Computed values

cubic Zr2MoRh(110) surface in #225, 6.9 Å thick layer by GGA-PBEsol => work function 4.34 eV
orthorhombic Sr2Ga3(001) surface in #63, 8.6 Å thick layer by r²SCAN => work function 3.06 eV
Fe2PdNi6 in C2/m, (001) surface, 7.1 Å film by HSE => work function 3.93 eV
PdAl2, (110) surface slab, approximately 15 Å thick, with Cd on the outermost Al sites by HSE => work function 4.13 eV
VSnS4 in Imma, (110) surface, 9.8 Å film by r²SCAN => work function 5.86 eV
tetragonal LaOsGe3(100) surface in #107, 17.7 Å thick layer by WC => work function 3.99 eV
monoclinic Rb3As2(110) surface in #15, 18.9 Å thick layer by HSE => work function 1.87 eV
tetragonal La3CoBi(100) surface in #140, 14.9 Å thick layer by WC => work function 1.25 eV
Y4Ir2Pd in R-3m, (10-11) surface, 4.1 Å film by optB88-vdW => work function 2.60 eV
Ti2MoFe in P4/mmm, (110) surface, 4.3 Å film by GGA-PBEsol => work function 4.16 eV
monoclinic Sr2Pd2Ga(100) surface in #15, 9.8 Å thick layer by r²SCAN => work function 2.65 eV
monoclinic Mg3ZnIn(100) surface in #12, 10.0 Å thick layer by GGA-PBEsol => work function 3.55 eV
orthorhombic SiSn(001) surface in #69, film thickness: 16.4 Å, termination: H by r2SCAN+SOC => work function 4.05 eV
Pt4Ni4Ga, (100) surface slab, thickness t ≈ 8 Å (ordered-cell indices), Au substitution at the outermost Ni sites by HSE => work function 4.93 eV
NiCuAl2 in R3m, (11-20) surface, 4.1 Å film by LDA => work function 4.28 eV
tetragonal Ta4NbIr5(101) surface in #123, 11.3 Å thick layer by r2SCAN+SOC => work function 4.35 eV
monoclinic Mg2Pd3As2(100) surface in #12, 9.5 Å thick layer by GGA-PBEsol => work function 4.56 eV
rhombohedral Sn3P4(11-20) surface in #166, 10.2 Å thick layer by GGA-PBEsol => work function 4.52 eV
Rh2Ni3, (001) film, about 13 Å thick ({110} on the underlying cubic axes) by vdW-DF-cx => work function 4.44 eV
orthorhombic Y2PdCuAl4(010) surface in #38, 8.5 Å thick layer by r²SCAN => work function 3.98 eV
trigonal KCrS2(11-20) surface in #164, 5.4 Å thick layer by GGA-PBEsol => work function 3.25 eV
orthorhombic AuBi(010) surface in #70, 9.1 Å thick layer by HSE => work function 4.36 eV
tetragonal NbSiSb(101) surface in #129, 9.9 Å thick layer by r²SCAN => work function 4.79 eV
YFePdSi2 in I-4m2, (100) surface, 7.9 Å film by HISS (remark: doubtful) => work function 4.22 eV
WSeTe, sheet by r2SCAN+SOC => work function 4.68 eV
tetragonal LaNb2Al4(100) surface in #139, 10.5 Å thick layer by GGA-PBEsol => work function 4.22 eV
V8N in P42/mnm, (100) surface, 17.2 Å film by r²SCAN => work function 4.76 eV
hexagonal Hf2AlB6(10-10) surface in #191, 18.5 Å thick layer by optB88-vdW => work function 4.69 eV
tetragonal TiW2(110) surface in #139, 11.1 Å thick layer by r2SCAN+SOC => work function 4.80 eV
tetragonal SrLaSi4(100) surface in #119, 6.6 Å thick layer by HSE => work function 3.42 eV
D024 ZrPt3 in P63/mmc, (0001) surface, 20.8 Å film by r²SCAN (remark: doubtful: the differences between the cells may be largely numerical noise or rounding) => work function 4.97 eV
monoclinic Co2Cu5(100) surface in #12, 8.2 Å thick layer by HSE => work function 4.35 eV